Calculated properties

Q: What does ωB97X-D3(BJ) give for gaseous YCp2(SH) (name: bis(cyclopentadienyl)(sulfanyl)yttrium)?
A: The Y partial atomic charge (Hirshfeld) is 0.56 e, the Hirshfeld (stockholder) charge per cyclopentadienyl fragment is -0.11 e and the Hirshfeld partial charge of the hydrosulfido ligand is -0.33 e.